DFT results

K2NiSnSe4 (I4/mcm) by r2SCAN -> mass density 4.33 g cm⁻³, E_hull (compound itself excluded from the hull) 54 meV per atom, cohesive energy per atom 3.29 eV per atom
orthorhombic lanthanum rhodium oxide by PBEsol -> mass density 7.85 g cm⁻³, E_hull (compound itself excluded from the hull) -41 meV per atom; vs expt.: density 7.866 g/cm³ (perovskite, from unit-cell volume)
Gd3O(CO3)3(OH) (R32) by HSE06 -> mass density 5.67 g cm⁻³, E_hull (compound itself excluded from the hull) 49 meV per atom
ditin trisulfide (R-3m) by r2SCAN+rVV10 -> mass density 4.80 g cm⁻³, cohesive energy per atom 3.68 eV per atom, DOS at EF 0.23 per eV per atom; vs expt.: Sn2S3 (ottemannite, Pnma): density 4.806 g/cm³ (calculated from X-ray cell)
PbPoO3 (P21/c) by r2SCAN -> mass density 8.97 g cm⁻³, E_hull (compound itself excluded from the hull) 38 meV per atom, cohesive energy per atom 3.82 eV per atom
Zr19Te20 (P63/mmc) by r2SCAN -> mass density 7.36 g cm⁻³, E_hull (compound itself excluded from the hull) 17 meV per atom, cohesive energy per atom 4.97 eV per atom, DOS at EF 0.24 per eV per atom
BaYScO4 (Pnma) by r2SCAN -> mass density 5.51 g cm⁻³, E_hull (compound itself excluded from the hull) 64 meV per atom, cohesive energy per atom 6.63 eV per atom
Ge11Si5O32 (Cmmm) by r2SCAN -> mass density 5.70 g cm⁻³, E_hull (compound itself excluded from the hull) 59 meV per atom, cohesive energy per atom 5.40 eV per atom
Al4B6O15 (R3) by r2SCAN -> mass density 2.80 g cm⁻³, E_hull (compound itself excluded from the hull) -6 meV per atom, cohesive energy per atom 6.65 eV per atom
Ca15Ti15Tc2O48 (P1) by r2SCAN -> mass density 4.24 g cm⁻³, E_hull (compound itself excluded from the hull) 31 meV per atom, cohesive energy per atom 6.42 eV per atom
PbHf6O13 (P-1) by r2SCAN -> mass density 9.97 g cm⁻³, E_hull (compound itself excluded from the hull) 40 meV per atom, cohesive energy per atom 7.40 eV per atom
LiGdMg6Ga8Al8O32 (P1) by r2SCAN -> mass density 4.82 g cm⁻³, E_hull (compound itself excluded from the hull) 42 meV per atom, cohesive energy per atom 5.64 eV per atom